Simulation summary

the gas-phase ligand exchange Ti(CH3)2F2 + Al(CH3)3 → Ti(CH3)3F + Al(CH3)2F by ωB97M-V//ωB97X-D3(BJ) (remark: not checked against measurements) → reaction enthalpy at 298 K 20.5 kJ/mol, Gibbs energy of reaction at 100 °C and 1 bar 14.2 kJ/mol, Gibbs energy of reaction at 200 °C and 1 bar 12.7 kJ/mol, Gibbs energy of reaction at 300 °C and 1 bar 11.2 kJ/mol, Gibbs energy of reaction at 400 °C and 1 bar 9.8 kJ/mol
the aqueous conversion of [Ce(C2O4)(H2O)7]⁺ (capped square antiprismatic, doublet, ligand bound by 2 carboxyl O) to [Ce(C2O4)(H2O)6]⁺ (dodecahedral, doublet, ligand bound by 2 carboxyl O), balanced by liquid water; ligand, in any protonation state: oxalate by LC-ωPBE-D3(BJ)/SMD//B3LYP-D4 with no outer waters (remark: not checked against measurements) → standard Gibbs energy change at 25 °C -8.1 kJ/mol
the reaction AlH(CH3)2* → AlH(CH3)* + CH3* on Al-terminated Al3Ta(110) precovered with 5.7 I per nm², 1.4 nm² cell by RPBE//rev-vdW-DF2 (remark: an adsorbed state may be short-lived; the layer rearranges into a higher form than its reference, and a lower one may exist; only an estimate, as no saddle converged; further bonds break past the saddle) → activation barrier from the adsorbed reactant 0.62 eV
oxidation of the Si–H bond in SiH3-H by H2SO5 in aqueous solution, 3 additional explicit water molecules, 1 M preassociated etchant, single-step oxidation by ωB97M-V/SMD//B3LYP-D4 (remark: this method missed its lab check) → electronic energy of the reactant complex relative to the separated reactants -13.2 kJ/mol, electronic energy of the product complex relative to the separated reactants -457.9 kJ/mol
H3PO4 + Hf(OH)(OSiH3)3 → P(O)(OH)2(OHf(OH)(OSiH3)2) + SiH3(OH) in water, un-ionized molecules at 1 M in pure water, without explicit solvation by DLPNO-CCSD(T)/CBS//B3LYP-D4 plus ωB97M-V/SMD solvation (remark: checked against only a few measurements) → Gibbs energy of reaction at 25 °C -4.0 kJ/mol
single W adatom on Cu(111) with Al in a quarter of its top layer by transition-state theory on r²SCAN+rVV10 (remark: not checked against measurements; functionals disagree on its spin; the added element's arrangement is assumed; the prefactor is assumed, and may be tenfold off) → rate per path of exchange with a surface atom (25 °C) 0.40 s⁻¹, rate per path of exchange with a surface atom (100 °C) 130 s⁻¹, rate per path of exchange with a surface atom (250 °C) 95000 s⁻¹, rate per path of exchange with a surface atom (400 °C) 3.7e+06 s⁻¹
amorphous Ga-Zn-O with Ga:Zn = 5:1, O atom (neighbours Ga at 1.88 Å (which has 3 O), Ga at 1.91 Å (4 O), Ga at 2.04 Å (4 O); 2.8 Å from the defect) at an O vacancy holding one H (charge 0; as H on metal; the missing O was bonded to 2 Ga and 1 Zn; nearest metals Ga at 1.8 Å, Zn at 2.0 Å, Ga at 2.2 Å, Ga at 2.6 Å and Ga at 2.8 Å) by HSE06 on r²SCAN geometries (remark: not checked against measurements; a learned potential made the glass; it may ionize in a larger cell; this form is never the stable one in HSE06) → isotropic ¹⁷O hyperfine coupling -134 MHz, principal ¹⁷O hyperfine value (smallest in size) -120 MHz, principal ¹⁷O hyperfine value (middle in size) -120 MHz, principal ¹⁷O hyperfine value (largest in size) -162 MHz
(101)-oriented alpha-cristobalite SiO2 with a silanol number of 4.9 OH/nm2 (all single silanols), reaction Zn-O-H* + Zr(NMe2)4 → Zn-O-Zr(NMe2)3* + HNMe2 (next cycle's ligand exchange; following O-H* + ZnMe2 → O-ZnMe* + CH4 and then O-ZnMe* + H2O → O-Zn(OH)* + CH4; the grafted Zn is bonded to one O and one OH of the surface), calculated in a cell of 1.63 square nanometers by HSE06-D3(BJ)//r²SCAN+rVV10 with a ωB97M-V cluster correction (remark: r2SCAN+rVV10 missed its lab check on barriers; a barrierless path may exist) → activation barrier (from the adsorbed state) 0.42 eV, transition-state energy (relative to the separated reactants) -1.67 eV, reverse barrier (from the adsorbed products) 1.34 eV, overall barrier (largest rise from any state to a later one, desorption included) 1.36 eV
4H-SiC(0001), with one OH on each top Si atom, recoil ejection of H from the surface, PKA: outermost H with 1 H–O bond to the surface, E_PKA = 6.218 eV, direction: outward normal, cell: 0.98 nm², temperature: 0 K, one trajectory by r²SCAN molecular dynamics → magnetic moment within the H's atomic spheres (at 1.63 fs) 0.00 μB, magnetic moment within the H's atomic spheres (at 3.71 fs) 0.00 μB, magnetic moment within the H's atomic spheres (at 8.23 fs) 0.30 μB, magnetic moment within the H's atomic spheres (at 16.05 fs) 0.38 μB, magnetic moment within the H's atomic spheres (at 23.72 fs) 0.38 μB, magnetic moment within the H's atomic spheres (at 32.22 fs) 0.38 μB
H loss from Si3H8* to give SiH3SiH2SiH2* and H* on the Si-terminated (112) facet of tetragonal-phase WSi2 already carrying 6.4 Br adatoms per nm², 1.24 nm² of surface per periodic cell by RPBE//rev-vdW-DF2 (remark: the surface itself rearranges; the layer has a lower arrangement that the search missed; the layer rearranges into a higher form than its reference, and a lower one may exist; the saddle is mainly another motion than the bond's breaking; the reactant is unbound in this method, so this means little) → activation barrier from the adsorbed reactant 2.00 eV
monoclinic hafnium(IV) oxide (P21/c, No. 14), In_Hf–Li_i pair, ground-state structure at each charge state q by HSEsol (remark: not checked against measurements) → relaxation volume (charge +1, Fermi level at the valence band top) 6.2 Å³, relaxation volume (charge +1, Fermi level at the conduction band bottom) 8.0 Å³
amorphous Ga-Zn-O with Ga:Zn = 1:5, O atom (bonded to 3 Zn; 2.68 Å from the defect) at interstitial H (charge -1; as H on metal; nearest metals Zn at 1.7 Å, Ga at 1.8 Å, Zn at 2.2 Å, Zn at 3.0 Å and Zn at 3.1 Å) by r2SCAN (remark: such values missed their lab check; a learned potential made the glass; usually not the lowest form at this charge) → quadrupole coupling C_Q of ¹⁷O 5.82 MHz, field-gradient asymmetry η 0.54
a-InGaZnO4 with 6.9 surface OH sites per nm², band of the bend of OH bonded to two Zn (the lower in wavenumber of 2 such; one mode per cell) at the reacting site after the step O-H* + MoO2Cl2 → O-MoO2Cl* + HCl, cell covering 1.2 square nanometres by PBEsol (remark: not checked against measurements; one small patch, and a learned potential made the glass; the product may have lower forms; rough, from few k-points) → infrared intensity (per cell, summed over both in-plane directions) 3.7 km/mol
2×1-reconstructed Ge(001), otherwise H-terminated, reaction InCl3(g) → InCl2* + Cl* (dissociative adsorption) at the two atoms of one dimer (bare Ge and bare Ge), cell cross-section 2.56 nm² parallel to the surface by HSE06-D3(BJ)//r²SCAN+rVV10 (remark: r2SCAN+rVV10 missed its lab check on barriers; a higher saddle may lie on the way; no saddle was found) → activation barrier (from the start of the path) 0.07 eV
wurtzite ZnO (P63mc), Cu on Zn's site next to In on Zn's site, charge +1, spin 1/2, about C1 symmetry, nucleus: O with 1 Cu at 1.93 Å and 3 Zn at 1.98 to 1.99 Å, 1.93 Å from the atom with the most spin by r²SCAN on HSE06 geometries (remark: in a test radical the isotropic part was over 25% off the all-electron value) → isotropic ¹⁷O hyperfine coupling a -41.6 MHz, axial ¹⁷O hyperfine coupling b (A∥ = a + 2b) -18.4 MHz
(111) surface of CaF2, ligand transfer F* + HBr → Br* + HF, which hands Br to a top Ca atom (originally bonded to 7 F), simulation cell with a 1.52 nm² cross-section parallel to the surface by rev-vdW-DF2//r²SCAN+rVV10 (remark: not checked against measurements) → reaction energy (from the separated reactants to the separated products) -0.15 eV, reaction energy (from the separated reactants to the adsorbed products, before desorption) -0.49 eV, desorption energy of the gaseous product 0.34 eV
a-HfO2/a-InGaZn4O7 stack, Ga atom (bonded to 3 O at 1.85 to 1.88 Å and 1 N at 1.96 Å; bonded to the added N; 0.3 Å into the amorphous InGaZn4O7 from the interface) at an O vacancy with added N (charge +2; spin moment 1 μB; 0.6 Å into the amorphous HfO2 from the interface) in a stack by HSE06 ΔSCF (remark: atoms' shifts narrowly missed their lab check; one small model of the interface; the mean of any spin-split line; includes a wider rearrangement of the stack) → core-level Ga 2p binding-energy shift (relative to the mean line inside the amorphous InGaZn4O7 without the defect) 0.07 eV
Y2O3(111) (bixbyite phase, hydroxylated, 3.1 μ-OH/nm²) + 4.1 adsorbed HCl/nm², simulation cell with a 1.94 nm² cross-section parallel to the surface by HSE06//r²SCAN+rVV10 (remark: a rebuilt layer, which a real surface needn't reach) → highest occupied level of the slab's upper half (relative to vacuum) -6.87 eV, lowest unoccupied level of the slab's upper half (relative to vacuum) -1.49 eV
amorphous multicomponent oxide with In, Ga and Zn cations in a mole ratio of 2:1:3, Zn atom (neighbours O at 1.91, 1.92 and 2.09 Å; H at 1.67 Å; nearest metal Zn at 2.69 Å; 1.67 Å from the defect) at interstitial H (charge -1; as H on metal; nearest metals Zn at 1.7 Å, Zn at 1.7 Å, Zn at 2.5 Å, Zn at 2.7 Å and In at 3.0 Å) by LAK on r²SCAN geometries (remark: such values missed their lab check; a learned potential made the glass; usually not the lowest form at this charge; includes a lasting rearrangement of the glass; the sign means little, as η is near 1) → quadrupole coupling C_Q of ⁶⁷Zn -25.0 MHz, field-gradient asymmetry η 0.96
amorphous multicomponent oxide with In, Ga and Zn cations in a mole ratio of 2:3:1, Ga atom (bonded to 4 O; 2.29 Å from the defect) at interstitial H (charge -1; as a hydroxyl; nearest metals Ga at 2.3 Å, Ga at 2.3 Å, Ga at 2.7 Å, In at 2.8 Å and In at 2.9 Å) by r2SCAN (remark: not checked against measurements; a learned potential made the glass; metals trap two of the electrons, and in HSE06 such forms are almost never as stable as charge +1; without the cell's charged background, about 0.2 eV higher per unit of positive charge; with the core hole its sign may differ) → initial-state Ga 1s binding-energy shift (relative to its element's mean in the defect-free film) 0.52 eV, initial-state Ga 1s binding-energy shift (relative to the same atom without the defect) 0.41 eV
amorphous In-Ga oxide (In:Ga = 2:1), In atom (bonded to 5 O; to 6 O without the defect; 2.65 Å from the defect) at an O vacancy (charge 0; the missing O was bonded to 2 In and 2 Ga; nearest metals Ga at 1.6 Å, Ga at 1.7 Å, In at 2.6 Å, In at 2.8 Å and Ga at 3.4 Å) by r2SCAN (remark: such values missed their lab check, which had only other elements; a learned potential made the glass; includes a lasting rearrangement of the glass) → quadrupole coupling C_Q of ¹¹⁵In 211 MHz, field-gradient asymmetry η 0.87
amorphous multicomponent oxide with In, Ga and Zn cations in a mole ratio of 1:1:4, O atom (bonded to 1 In and 3 Zn; 3.07 Å from the defect) at an O vacancy with one H 3.0 Å away (charge -1; as H on metal; the missing O was bonded to 1 In and 2 Zn; the metals nearest to the vacant site are In at 1.5 Å, Zn at 1.7 Å, Zn at 2.6 Å, Ga at 3.1 Å and Zn at 3.1 Å) by r2SCAN (remark: not checked against measurements; a learned potential made the glass; metals trap two of the electrons, and in HSE06 such forms are almost never as stable as charge +1; without the cell's charged background, about 0.2 eV higher per unit of positive charge; with the core hole its sign may differ) → initial-state O 1s binding-energy shift (relative to its element's mean in the defect-free film) -0.36 eV, initial-state O 1s binding-energy shift (relative to the same atom without the defect) -0.01 eV
acid hydrolysis of the Si–O bond in the SiO2 cluster model Si(OH)2F-OSi(OH)3 by aqueous H3O⁺, 1 M etchant, 4 more waters treated explicitly, associative channel by ωB97M-V/SMD//B3LYP-D4 (remark: this method missed its lab check; in ωB97M-V/SMD it lies below a neighboring minimum, so is no barrier from that side; probably too high, as the hydronium must stay beside the bond) → Gibbs energy of the second transition state relative to the separated reactants (H transfer, 25 °C) 53.4 kJ/mol
a-ZrO2/a-Al2O3 stack, O atom (bonded to 3 Zr at 2.02 to 2.28 Å; 4.1 Å from the defect's centre; 5.0 Å into the amorphous ZrO2 from the other interface) at interstitial H (charge -1; 5.2 Å into the amorphous ZrO2 from the interface) in a stack by r²SCAN ΔSCF on HSE06 geometries (remark: atoms' shifts narrowly missed their lab check; one small model of the interface; includes a wider rearrangement of the stack) → core-level O 1s binding-energy shift (relative to the mean line inside the amorphous ZrO2 without the defect) -0.23 eV
amorphous In-Ga oxide (In:Ga = 1:2), O atom (bonded to 1 In and 2 Ga at 1.87 to 2.23 Å), defect-free, quenched sample 7 by HSE06 on r²SCAN geometries (remark: such values missed their lab check; a learned potential made the glass) → quadrupole coupling C_Q of ¹⁷O 5.66 MHz
reaction Si2Cl6* → 2 SiCl3* on Si-terminated tetragonal MoSi2(112) precovered with 2.4 (CH3)3CN per nm², 1.65 nm² of surface per periodic cell by RPBE//rev-vdW-DF2 (remark: only an estimate, as no saddle converged) → energy of the transition state relative to the gas-phase reactant 2.71 eV
hafnium(IV) silicate (HfSiO4) (I41/amd, No. 141), Bi_Hf, charge -1, atom: O with 1 Si at 1.60 Å, 1 Hf at 2.15 Å and 1 Bi at 2.28 Å, 2.3 Å from the defect by PBEsol ΔSCF on r²SCAN geometries (remark: such values missed their lab check) → core-level O 1s binding-energy shift (relative to the perfect crystal) -0.72 eV
amorphous In-Zn oxide (In:Zn = 1:1), Zn atom (with a share of the trapped electrons; neighbours O at 1.89, 2.02 and 2.09 Å; nearest metal In at 2.63 Å; 2.06 Å from the defect) at an O vacancy with one H 2.0 Å away (charge -1; as H on metal; the missing O was bonded to 1 In and 3 Zn; the metals nearest to the vacant site are In at 1.6 Å, Zn at 1.9 Å, Zn at 2.1 Å, Zn at 2.6 Å and Zn at 3.3 Å) by HSE06 ΔSCF on r²SCAN geometries (remark: not checked against measurements; a learned potential made the glass; it may ionize in a larger cell; metals trap two of the electrons, and in HSE06 such forms are almost never as stable as charge +1; without the cell's charged background, about 0.2 eV higher per unit of positive charge) → core-level Zn 2p binding-energy shift (relative to its element's mean in the defect-free film) -0.36 eV
ZrB2 (P6/mmm), Be migration by the vacancy mechanism, on Zr's site, paired with a vacancy of Zr by r2SCAN (remark: not checked against measurements; may not be converged with the cell's size) → solute-vacancy binding energy (positive if they attract) 0.16 eV
reaction MoO2(acac)2* + O* → MoO2(CH3C(O)CC(CH3)O)(acac)* + OH* on Mo(110) precovered with 9.1 O per nm², 1.75 nm² cell, acac: acetylacetonate by r²SCAN+rVV10//rev-vdW-DF2 (remark: the same calculation in rev-vdW-DF2 missed its lab check on clean surfaces' barriers; the clean surface's cell may differ in width) → energy of the transition state less that on the clean surface, both relative to the gas 1.91 eV
alpha-aluminum(III) oxide, N_O–Si_Al pair, charge -1, spin 1/2, about C1 symmetry, nucleus: O with 3 Al at 1.78 to 1.90 Å, 2.36 Å from the atom with the most spin by PBEsol on HSE06 geometries (remark: this charge is never the stable one) → isotropic ¹⁷O hyperfine coupling a -70.7 MHz, axial ¹⁷O hyperfine coupling b (A∥ = a + 2b) -8.69 MHz, quadrupole coupling eQVzz/h of ¹⁷O 2.12 MHz, net spin on the atom (in its Voronoi cell) 0.069 electrons
ferroelectric orthorhombic (Pca2_1) Hf0.5Zr0.5O2(111) sandwiched between short-circuited Pt(111) electrodes, 6 cation planes thick, ordered alloy, fcc Pt strained to fit the film, abrupt single-domain model, polarization counted from cubic fluorite, with 1 O removed for each outermost cation at its top interface, polarized away from the top interface, at the interface that the polarization points toward by r²SCAN+rVV10 (remark: not checked against measurements) → areal density of contacts from the film's Zr to the electrode's Pt 13.3 per nm², shortest length of contacts from the film's Zr to the electrode's Pt 2.90 Å, mean length of contacts from the film's Zr to the electrode's Pt 3.24 Å